GeSi7C2 in R3m, -2% biaxial strain in the (0001) plane / GGA-PBEsol / ε_zz (z normal to the (0001) plane) 1.164 %
AlGaIn4P6 in P3m1, no. 156 / r²SCAN / volume 24 Å³ per atom
MgKRbH4 in I4mm, no. 107 / r²SCAN / lattice constant a 4.080 Å / unit-cell edge length c 13.91 Å / density 2.193 g cm⁻³ / nearest-neighbor distance averaged over all atoms 2.247 Å / shortest Rb nearest-neighbour distance 2.885 Å / longest Rb bond length in the first coordination shell 2.915 Å
Sn2TeS2 in C2/m / HSE / near-Fermi-level density of states (DOS, window half-width ≈ 0.4 eV) 0.383 states/eV per atom
FeZrBa2O6 in Fm-3m, no. 225 / PET-OMat-S (machine-learned potential) / volume 14 Å³ per atom
Pd2SrSiAs in I4mm, no. 107 / GGA-PBEsol / minimum optical phonon frequency ω_min at the Γ point (imaginary modes negative) 79.13 1/cm / ab-plane electron-phonon resistivity at 300 K 39.64 μΩ cm / phonon-induced electrical resistivity in the c direction at 300 K 15.05 μΩ cm / electron-phonon coupling constant λ 0.470 / 300 K electron mean free path 5.853 nm
PdSrP in P6_3/mmc, no. 194 / TPSS / theoretical band gap 0.0 eV
NbAlO4 in F-43m, no. 216 / optB88-vdW (remark: without LO-TO splitting) / highest phonon wavenumber at q = 0 (without LO–TO splitting) 1013 1/cm
Cu3Ru in Cmmm, no. 65 / PET-MAD-S 1.6 (machine-learned potential) / minimum optical phonon frequency ω_min at the Γ point (imaginary modes negative) 84.84 1/cm
HfTa2WO10 in P4mm / PET-OMat-S (machine-learned potential) (remark: without LO-TO splitting) / highest phonon wavenumber at q = 0 (without LO–TO splitting) 992 1/cm
HfCo2Si2 in I4/mmm, no. 139, +1.5% biaxial strain in the (100) plane / r²SCAN / near-Fermi-level density of states (DOS, window half-width ≈ 0.2 eV) 0.423 states/eV per atom / total energy per atom referenced to zero strain 6.700 meV atom⁻¹ / average in-plane normal stress (+ tensile, − compressive) 5.405 GPa
OsO4 in I-42m, no. 121, at 4 GPa / HSE06+D3 / theoretical smallest direct gap 4.539 eV
WGeSi in I4mm / GGA-PBEsol / volume 14 Å³ per atom
AuTiHf in P4/nmm, no. 129 / MACE-MPA-0 (machine-learned potential) / polycrystalline shear modulus in the Voigt-Reuss-Hill approximation 46.73 GPa / modulus of elasticity (Hill average) 126.0 GPa / elastic stiffness constant C11 197.4 GPa / elastic stiffness constant C12 90.11 GPa / elastic stiffness constant C13 129.9 GPa / elastic stiffness constant C33 149.5 GPa
Bi3SbO2Se4 in Cm, no. 8 / r²SCAN / one-third of the trace of the high-frequency dielectric tensor 11.91 / directionally averaged long-wavelength refractive index 3.452
Lu2CS in P6_3/mmc, no. 194 / DFT-LDA / ΔH_f -1.4 eV/atom